First-principles data

rhombohedral ScYCS (R3m) by PET-OMat-S (machine-learned potential) -> E_f -1.32 eV atom⁻¹
hexagonal NbTiGeC (P-6m2) by r²SCAN -> E_f -0.77 eV atom⁻¹
monoclinic GaIBr (C2/m) by HSE06+D3(BJ) -> E_f -0.91 eV atom⁻¹
MgHgSn2P4 (I-4) by HSE -> E_f -0.20 eV atom⁻¹
SrAg2GaIn (Imm2) by r²SCAN -> E_f -0.34 eV atom⁻¹
tetragonal Mg5S3Te2 (I-4m2) by MACE-MPA-0 (machine-learned potential) -> E_f -1.18 eV atom⁻¹
orthorhombic LiSb3O4Br2 (Amm2) by GGA-PBEsol -> E_f -1.38 eV atom⁻¹
monoclinic PbSr4Te3Se2 (Cm) by MACE-MPA-0 (machine-learned potential) -> E_f -1.60 eV atom⁻¹
trigonal hafnium titanium selenide Hf2TiSe6 (P-3m1) by rVV10 -> E_f -1.20 eV atom⁻¹
KIrS2 (R-3m) by MS-B86bl -> E_f -0.29 eV atom⁻¹
CaYSi2 (Amm2) by TPSS -> E_f -0.71 eV atom⁻¹
trigonal Al3InNAs3 (P3m1) by r²SCAN -> E_f -0.33 eV atom⁻¹
tetragonal Zr4TeSe3 (I4mm) by PET-OMat-S (machine-learned potential) (remark: doubtful: it includes the strain energy of another functional's geometry) -> E_f -1.13 eV atom⁻¹
tetragonal lutetium nitride Lu4N3 (I4/mmm) by GGA-PBEsol -> E_f -1.61 eV atom⁻¹
tetragonal RbCsGeBr3Cl (I4mm) by HSE -> E_f -1.44 eV atom⁻¹
tetragonal Sc-Ni-Zn compound Sc3NiZn2 (P4/mmm) by HSE (remark: doubtful: it includes the strain energy of another functional's geometry) -> E_f -0.44 eV atom⁻¹
monoclinic Bi2Ba2O2Se3 (C2/m) by MACE-MPA-0 (machine-learned potential) -> E_f -1.58 eV atom⁻¹
MgZnSeS (P1) by PET-MAD-S 1.6 (machine-learned potential) -> E_f -1.17 eV atom⁻¹
Cu2AgZn (P4/mmm) by r²SCAN -> E_f 0.01 eV atom⁻¹
YPdAlSi2 (I-4m2) by r²SCAN -> E_f -0.76 eV atom⁻¹
tetragonal copper aluminum selenide CuAlSe2 (P4_2/m) by PET-OMat-S+D3(BJ) (machine-learned potential) -> E_f -0.44 eV atom⁻¹
orthorhombic sodium niobium sulfide NaNbS3 (Amm2) by r²SCAN -> E_f -1.05 eV atom⁻¹
hexagonal Y-Hf-Al compound YHf2Al6 (P6/mmm) by r²SCAN -> E_f -0.42 eV atom⁻¹
Rh4SiP (R-3m) by GGA-PBEsol -> E_f -0.77 eV atom⁻¹
Mo2Ru (I4/mmm) by RPA@r2SCAN -> E_f 0.22 eV atom⁻¹
rhombohedral titanium palladium nitride Ti2PdN (R-3m) by HSE (remark: doubtful: it includes the strain energy of another functional's geometry) -> E_f -1.26 eV atom⁻¹
rhombohedral mercury tin chloride HgSnCl6 (R-3) by r²SCAN -> E_f -0.95 eV atom⁻¹
orthorhombic indium gallium aluminum antimonide In3Ga2AlSb6 (Pmm2) by GGA-PBEsol -> E_f -0.08 eV atom⁻¹
orthorhombic ZnHg3Se2Te2 (Pmm2) by SOGGA -> E_f -0.21 eV atom⁻¹
TaNbMo2 (C2/m) by GGA-PBEsol -> E_f -0.09 eV atom⁻¹
orthorhombic zinc nitride Zn2N (Pnnm) by LDA -> E_f -0.01 eV atom⁻¹
TiNbGe (I4/mmm) by r²SCAN -> E_f -0.58 eV atom⁻¹